Computed values

- clean C54-TiSi2(001), surface Ti atom (bonded to 8 Si, and to Cl of the adsorbate; 0.1 Å above the adsorbate-free surface's top heavy atom; one of 2 alike) beside reacted MoCl5 (split into Cl3Mo (on Si and Ti) and 2 × Cl (on Ti)), surface concentration Γ = 0.64 nm⁻²: r2SCAN on r2SCAN+rVV10 geometries (remark: the thin slab distorts; the surface is metastable, as it has a lower form; may be in another magnetic state; other products may be lower) ground-state Bader charge of Ti 1.40 e, net Bader charge of the core-ionized titanium atom, core-hole charge included 0.99 e